DFT results

Formula	Theory	d_min (film–substrate) [Å]	Interface dipole (ID) [eV]
Pm-3m ErMg(110) on P42/mnm TiO2(110)	r2SCAN+rVV10	2.12	-1.20